{"formula": "amorphous HfO2 with 6.7 F per nm²", "case": "bis(ethylcyclopentadienyl)ruthenium adsorbed, 1.19 nm² cell", "xc": "r²SCAN+rVV10", "remark": "crowded by its periodic images; one patch of a glass that a learned potential made; the slab has a lower form", "shortest distance from the molecule's C to the surface's Hf [Å]": 2.87, "net Bader charge of the adsorbed molecule [e]": 0.07}